DFT results

formula	symmetry	case	experiment	theory	remark	result
cotunnite-type SnCl2	Pnma	-	band gap = 3.9 eV	HSE06@PBE	-	calculated widest gap near the Fermi level 3.942 eV; calculated gap between filled and empty levels 3.942 eV
pyrite-type RuTe2	-	(001)-oriented surface, 6.5 Å slab	-	PET-OMAD-S (machine-learned potential)	-	surface energy 0.95 J/m2
MgCdAlGa3O8	R3m	-	-	HSE06@PBE	-	calculated band gap 4.15 eV
ZrO2	P42/nmc	(100)-oriented surface, 9.0 Å slab	ZrO2 (tetragonal, P42/nmc): mean surface energy = 0.9 J/m² (nanostructure, surface enthalpy, nanocrystalline samples, area from XRD crystallite size, oxide melt solution calorimetry)	revPBE	doubtful: it includes the strain energy of another functional's geometry	surface energy 1.10 J/m2
SnC3Si20	P3m1	-	-	MACE-MPA-0 (machine-learned potential)	-	volume 18.4 Å³/atom
antifluorite Mg2Ge	Fm-3m	(311) surface, 5.8 Å film	-	LAK	-	work function 4.21 eV
InAlP2	Pmc21	neutral Al vacancy, 32-atom cell, from the pure elements	-	PET-OMAD-S (machine-learned potential)	-	formation energy 4.93 eV
HfSi2C3	Cmc21	(110)-oriented surface, 5.0 Å slab	-	DFT (PBEsol)	-	calculated band gap 1.08 eV
Al2NP	R3m	-	-	PET-OMAD-S (machine-learned potential)	-	bulk modulus 115 GPa
Li	Im-3m	neutral interstitial lithium, 54-atom cell, μi = μi(pure element)	-	PET-OMat-S (machine-learned potential)	-	formation energy 0.66 eV
SnGe2O6	C2/c	(001)-oriented surface, 7.9 Å slab	-	DFT (PBEsol)	-	electron affinity 6.17 eV
RbAgHfTe3	P21/m	(001)-oriented surface, 10.0 Å slab	-	DFT (PBEsol)	-	mean distance to the nearest neighbour 2.907 Å; distance between the film's outermost nuclei 8.005 Å; shortest distance between two atoms 2.734 Å